Computed values

Compound, Space group, Case, Theory, Remark, Result
Bi5Fe2O12, C2/m, -, r2SCAN+U, -, formation enthalpy -1.33 eV atom⁻¹
CuIn5Se4S4, P-42m, (001) surface, r²SCAN, may be polar, surface energy γ 0.34 J/m²